Task: estimate the B3LYP-D4/C-PCM result for the second intermediate in the aqueous cleavage of the Zr-O bond of Zr(OH)3-OSi(OH)3 (a cluster model of a silicate of Zr) by HCl (3 further explicit waters, etchant at 1 mol/L, its parts already together, a path on which the metal first binds the new group; at this point: with the bond whole and a new group other than water on the metal).
Answer: d(Zr–O) for the bond to the leaving group 2.351 Å, length of the new Zr-Cl bond 2.565 Å and ∠(new bond, bond to LG) 85 °